Calculated properties

- AuLuO (P4/nmm, No. 129), in the unit cell of LaAuO: r2SCAN mean distance to the nearest neighbour 2.443 Å, mean distance from the Lu site to its 4 nearest neighbours 2.250 Å
- ZnCs4P2 (R-3m, No. 166), (0001) biaxial strain, ε = +1.6%: PBEsol+D3(BJ) calculated band gap 0.74 eV
- Sr3Na3AsSb2 (P-62m, No. 189): MS1 calculated smallest direct gap 1.563 eV
- RuPt (Pm-3m): r2SCAN density of states within about 0.2 eV of the Fermi level 1.338 states/eV per atom, mean Fermi velocity 4.275 10⁵ m/s
- MoHfGe (Pnma, No. 62), (010) biaxial strain, ε = +1%: SOGGA volume 16.8 Å³ per atom
- SnGeMoSiO6 (R3, No. 146): r2SCAN+rVV10 energy of formation -1.91 eV per atom
- CdPd (Pm-3m, No. 221), in the unit cell of PdIn: r2SCAN density of states within about 0.2 eV of the Fermi level 0.390 states/eV per atom
- HgMg3S2Te2 (P3m1, No. 156): PBEsol (remark: without LO-TO splitting) top optical phonon 357 cm⁻¹